Computed values

Task: estimate the DFT-r2SCAN result for a thin film exposing the (010) face of ordered Hf0.5Zr0.5Si (~11 Å thick, indexed on the ordered crystal's axes, outermost Zr replaced by Ta).
Answer: DOS within ~0.2 eV of EF 0.601 states/eV per atom

Q: What does DFT-PBEsol give for tetragonal Hf3C2N in #139?
A: The DOS within ~0.2 eV of EF is 0.190 states/eV per atom, the Hill-averaged shear modulus GH is 208.3 GPa, the E_VRH is 496.5 GPa, the elastic constant C11 is 534.3 GPa, the elastic constant C12 is 163.0 GPa and the elastic constant C13 is 107.8 GPa.

Q: What does RPBE give for hexagonal FeRu3(0001) surface in #194 (10.4 Å thick) (remark: doubtful)?
A: The DOS within ~0.2 eV of EF is 1.329 states/eV per atom.

Task: estimate the DFT-PBE result for a thin film exposing the (11-20) face of TaN (tantalum nitride) (t ≈ 9 Å, outermost Ta atoms replaced with W).
Answer: DOS within ~0.2 eV of EF 0.477 states/eV per atom

Task: estimate the DFT-PBE result for Hf2Ga in I4/mcm.
Answer: DOS within ~0.2 eV of EF 0.946 states/eV per atom

Q: What does DFT-PBE give for rhombohedral Ti2CN(11-20) surface in #166 (7.6 Å thick)?
A: The DOS within ~0.2 eV of EF is 0.345 states/eV per atom.

Q: What does DFT-PBEsol give for hexagonal CoCu(11-20) surface in #187 (6.1 Å thick)?
A: The DOS within ~0.2 eV of EF is 1.117 states/eV per atom and the maximum local spin moment is 1.863 μ_B.

Task: estimate the DFT-PBEsol result for the (110) surface of ThCoGa4 in Cmcm (11.9 Å film).
Answer: DOS within ~0.2 eV of EF 0.501 states/eV per atom